With r²SCAN+rVV10, we obtain for Y6Sb2Te3S (C2/m) a reflectivity at 450 nm of 30 %, a reflectivity at 550 nm of 26 %, a reflectivity at 633 nm of 25 % and a reflectivity at 650 nm of 25 %.
With r2SCAN meta-GGA, we obtain for Mg3Rh2PdIn3 (No. 189) a wavelength of the dip in R(λ) of 470 nm and a reflectivity at the dip of 42 %.
Calculations on CaCrO2Br (No. 12) with r²SCAN+U shifted to the HSE06 gap yield a long-wavelength index of refraction of 1.93, a high-frequency dielectric constant ε∞ of 3.72, an optical constant n at 589 nm of 1.97, an optical anisotropy Δn in the long-wavelength limit of 0.047, a birefringence at a wavelength of 589 nm of 0.051 and an Abbe value of 29.
With r²SCAN+rVV10, we obtain for Cs2Er2PuS6 (No. 12) a conduction-band effective mass along a of 19 mₑ and an electron mass parallel to the b-axis of 44 mₑ.
With r²SCAN+rVV10, we obtain for Na2PbPaCl8 (No. 10) an onset of opposite-spin states below the top of the valence band of 1.38 eV and a spin splitting between the conduction band edges of 0.30 eV.
With r²SCAN+rVV10, we obtain for N2SeS2O2 (No. 15) a calculated lowest direct bandgap of 1.69 eV.
With r²SCAN+U, we obtain for Ag3NiF6 (No. 14) an elastic shear modulus of 15.3 GPa, an elastic modulus of 43.0 GPa, a Poisson's ratio (μ) of 0.41, a D_calc of 6.16 g/cm^3, an incompressibility K of 75.9 GPa and an elastic anisotropy (universal index) of 1.5.
With r2SCAN meta-GGA, we obtain for Ag5AuSe3 (No. 2) an enthalpy of formation of -0.04 eV atom⁻¹.